DFT results

scalar-relativistic PBE0 gives the P–Zn pair (neutral atoms, isolated) (lowest-energy electronic solution found, head-on encounter, energy as ECM) (remark: not checked against measurements) an internuclear separation at closest approach for E = 1000 eV of 0.4771 angstrom and an internuclear separation at closest approach for E = 3000 eV of 0.3188 angstrom.
harmonic transition-state theory on RPBE//rev-vdW-DF2 predicts that the reaction CHNH2* → CHNH* + H* on Rh(111) has a 200 °C forward rate constant, log10(k/s⁻¹) of 4.3, a 300 °C forward rate constant, log10(k/s⁻¹) of 5.9, a 400 °C forward rate constant, log10(k/s⁻¹) of 7.1 and a log10 of the reverse reaction rate per site in s⁻¹ at unit coverages and 300 °C of 4.5.
r2SCAN+rVV10 predicts that the etch step (*Ge)SiF3 + HF(g) → *GeH + SiF4(g) (HF breaking the last Si-Ge back bond; once the site has reacted with 2 F2; Ge in place of two of the site's Si neighbours) on F-terminated Si(100)-(2×1), one F per dimer atom (A = 1.18 nm² per surface cell) (remark: not checked against measurements; other bonds change too) has an E_rxn, isolated reactants to isolated products of -1.21 eV, a reaction energy with products still adsorbed, relative to the separated reactants of -1.67 eV and an E_des(product) of 0.46 eV.
HSE06//r2SCAN+rVV10 gives the initially bare MgO(100) surface at HBr coverage of 5.7 nm⁻² (A = 1.41 nm² per surface cell) (remark: a rebuilt layer, which a real surface needn't reach) an E_HOMO of the slab's top half (vs. vacuum level) of -8.02 eV and a CBM of the slab's upper half vs. vacuum of -2.71 eV.
LAK on r2SCAN geometries predicts that an In atom (neighbours O at 2.07, 2.23, 2.23, 2.23 and 2.25 Å; H at 1.87 Å; nearest metal Ga at 3.02 Å; 1.87 Å from the defect) at interstitial H (charge -1; as H on metal; nearest metals Ga at 1.9 Å, In at 1.9 Å, Ga at 3.2 Å, Ga at 3.2 Å and Ga at 3.4 Å) in glassy InGaZnO₄ (remark: such values missed their lab check, which had only other elements; a learned potential made the glass; usually not the lowest form at this charge; includes a lasting rearrangement of the glass) has a QCC C_Q for In-115 of 172 MHz and a η (EFG) of 0.21.
PBEsol gives wurtzite GaN with Gd on 33.3% of the cation sites (stress-free, one quasi-random Ga32Gd16N48 cell, uniform polarization reversal through the layered hexagonal structure) (remark: not checked against measurements) an activation barrier for ferroelectric switching of 252.3 meV per formula unit and a total energy change on polarization reversal with the dopant configuration frozen of 0.8 meV per formula unit.
scalar-relativistic ωB97M-V gives an isolated pair of neutral Sn and Xe atoms (lowest electronic state found, classical scattering by the repulsive part of the potential, by centre-of-mass energy) (remark: not checked against measurements) a σMT(E = 100 eV) of 6.07 Å², a σMT(E = 300 eV) of 3.79 Å², a σMT(E = 1000 eV) of 2.14 Å² and a σMT(E = 3000 eV) of 1.14 Å².
HSE06-D3(BJ)//r2SCAN+rVV10 predicts that the reaction SiH4(g) + Cl* → H* + SiH3Cl(g) (exchange with a surface group; the two bonds swap partners) at a surface Si atom on Si(001)-2x1:Cl containing one Ge atom in the subsurface position right below the reaction site (lateral cell area of 2.36 nm²) (remark: not checked against measurements; includes a rearrangement after desorption) has an overall barrier height, largest energy difference between any state and a later, higher one, counting desorption of 1.55 eV.